[r2SCAN] AlZnSc (P-6m2, no. 187): imaginary part of the interband dielectric function at 0.5 eV = 12, imaginary part of the interband dielectric function at 0.75 eV = 34, imaginary part of the interband dielectric function at 1 eV = 26, imaginary part of the interband dielectric function at 1.25 eV = 23, imaginary part of the interband dielectric function at 1.5 eV = 22, imaginary part of the interband dielectric function at 2 eV = 13
[r2SCAN] Ca2Cu2O5 (Pna21): elastic stiffness C44 = 22.2 GPa, elastic stiffness C55 = 63.8 GPa, elastic stiffness C66 = 26.1 GPa